## KFe(SeO4)2 in C2/m
r2SCAN+U results
mean field temperature: 33 K
Curie Weiss temperature: -34 K
magnon bandwidth: 3.5 meV
fastest magnon speed: 2.9 km/s